Q: What does PET-OMAD-S (machine-learned potential) give for Al4Pd5Mg (P4/mmm, No. 123)?
A: The compression modulus is 133 GPa.